DFT results

compound & space group & case & theory & result \\
\hline
Ba2N2OZr & P4/nmm, No. 129 & gap: HSE06, wavelength: 193, period: 100, width: 30, height: 150 & Meep, on r2SCAN with the gap of HSE06 & wire-grid extinction ratio at 193 nm 36.6 dB; wire-grid transmittance at 193 nm 26 % \\
Mg2Ni3O6 & C2 & - & r2SCAN+U & volume 9.6 Å³/atom \\